* 4H-SiC (P63mc) with As on 1.56% of the Si sites (7.6×10²⁰ cm⁻³), periodic array of neutral dopants, site beside 4 C (quasi-cubic), at the undoped r2SCAN lattice, site symmetry 3m, no spin-orbit coupling: LAK on r2SCAN geometries (remark: not checked against measurements; another form is close in energy, and other methods may prefer it) band velocity relative to the undoped band's (corrected for the array's band folding, at the Fermi surface) 0.94, spectral weight kept by the unfolded band (at the Fermi surface) 97 %, share of the band on As (at the Fermi surface) 6.5 %, share of the band on the replaced atom before doping (at the Fermi surface) 1.0 %